First-principles data

Calculations on a LiCaCoH6(1 1 0) slab (F-43m, cubic) (d_slab = 7.1 Å) with LAK (remark: doubtful: it includes the strain energy of another functional's geometry) yield a γ_surf of 0.65 J/m^2.
Calculations on a CsMgBi(1 0 0) slab (P4/nmm, tetragonal) (d_slab = 7.5 Å) with r²SCAN yield a VBM depth below vacuum of 3.27 eV.
With DD-r2SCANH, we obtain for gallium incorporated on the aluminum sublattice (GaAl) (next to 3 P and 1 Si) in AlSiP (P3m1, trigonal) (1 of 18 replaced) a computed widest gap in the density of states around EF of 1.803 eV and a computed energy separation between the highest filled and lowest empty states of 1.803 eV.
Calculations on HfCoNiGa (F-43m) with PBEsol yield a frequency of the lowest Γ-point optical mode (negative values denote imaginary frequencies) of 150.6 cm⁻¹.
Calculations on a neutral N interstitial in MgAu6In (P-6m2) (24-atom cell, from the pure elements) with HSE06 (remark: doubtful: it includes the strain energy of another functional's geometry) yield a formation energy E_f of 3.06 eV.
Calculations on a LiZrRhSn(1 1 0) slab (F-43m, cubic) (d_slab = 4.5 Å) with r²SCAN yield an average nearest-neighbor distance of 2.569 Å, a slab thickness d between the centres of the outermost atoms of 5.164 Å and a smallest interatomic separation of 2.413 Å.
Calculations on Zr4Cd2O (P-1, triclinic) with r²SCAN yield a V/N of 19.4 A^3/atom.
With r²SCAN, we obtain for the (010) surface of Ba2AuN2 (C2/c) (8.5 Å film) a VBM depth below vacuum of 1.78 eV.
With r²SCAN, we obtain for ScPdCu (Cmcm, orthorhombic) a N(E) within ~0.4 eV of EF of 0.607 states/eV per atom.
Calculations on Na2BaFeV2O8 (P-3m1, trigonal) with HSE06 yield a maximum site-projected spin moment of 3.649 μ_B.
Calculations on CoNi (P-6m2, hexagonal) with LDA (remark: doubtful) yield a magnetocrystalline anisotropy energy (MAE, easy axis positive) of 0.068 meV per atom and an E_MCA/V (easy axis positive) of 1.048 MJ/m³. In experiments on Co0.5Ni0.5 (alloy, Fm-3m), the magnetic anisotropy constant is -0.0108 MJ/m³ (293 K, K1; composition in %).
With SCAN+rVV10, we obtain for Cu3Au-type VPt3 a net magnetic moment μ of 0.37 μB per atom. As measured, VPt3 (Pm-3m) has a saturation moment per atom of 0.0253 μB (Cu3Au type, atomically ordered).